DFT results

GGA-PBEsol run on LaYNi4Ga2 (space group P-6m2, hexagonal) finished: lowest optical phonon at the zone centre (negative if imaginary) = 63.67 cm⁻¹
r²SCAN run on AuCuZn2 (space group Pmmn, orthorhombic), -2.4% biaxial strain in the (001) plane finished: density of states within about 0.2 eV of the Fermi level = 0.277 states/eV per atom
r2SCAN+D3(BJ) run on ZrMoSe4 (space group Cm, monoclinic) finished: mean distance from the Zr site to its 6 nearest neighbours = 2.671 Å
PET-MAD-S 1.6+D3(BJ) (machine-learned potential) run on CTe2 (space group Pbcn), at 2 GPa finished: lowest optical phonon at the zone centre (negative if imaginary) = -47.03 cm⁻¹
SCAN run on Ta4V6GeSi (space group P-3m1, trigonal), +1% biaxial strain in the (0001) plane finished: calculated band gap = 0.0 eV
r²SCAN run on CoIn2Si2 (space group C2/m, monoclinic) finished: energy of formation = 0.1 eV per atom
HSE run on Ge3Si3C4 (space group R3m, rhombohedral) finished: calculated band gap = 0.0 eV
LDA run on YNiMn (space group Pmma, orthorhombic) (remark: doubtful: it includes the strain energy of another functional's geometry) finished: energy of formation = -0.1 eV per atom
HSE run on LaZn2GaAl (space group Imm2), +1% biaxial strain in the (001) plane finished: calculated band gap = 0.0 eV
HSE run on YbPd2Pt (space group P4/mmm), -1.6% biaxial strain in the (001) plane finished: mean Fermi velocity = 2.319 10⁵ m/s, energy relative to the unstrained cell = 3.972 meV/atom, mean in-plane stress, positive in tension = -2.382 GPa
GGA-PBEsol run on K4Na2PBi (space group P-6m2, hexagonal) (remark: without LO-TO splitting) finished: top optical phonon = 174 cm⁻¹
LDA run on CoCu5Pd3 (space group Imm2), at 20 GPa finished: density of states within about 0.2 eV of the Fermi level = 0.885 states/eV per atom, spin polarisation near the Fermi level = -65.39 %, largest spin moment on one atom = 1.560 μB
r²SCAN run on PdCo2PtGe2 (space group Amm2, orthorhombic), at 1.5 GPa finished: net moment = 0.0 μB per atom
Stillinger-Weber (force field) run on Hg2Zn3Se4Te (space group R3m, rhombohedral) (remark: without LO-TO splitting) finished: top optical phonon = 317 cm⁻¹
MACE-MPA-0 (machine-learned potential) run on Ag3PTe4 (space group P-43m) finished: longitudinal speed of sound in a polycrystal = 2.815 km/s, transverse speed of sound in a polycrystal = 1.266 km/s, elastic Debye temperature = 134.7 K
LAK run on zincblende ZnS (remark: doubtful: it includes the strain energy of another functional's geometry) finished: energy of formation = -1.1 eV per atom [experimental value: formation enthalpy = -203 kJ/mol (β)]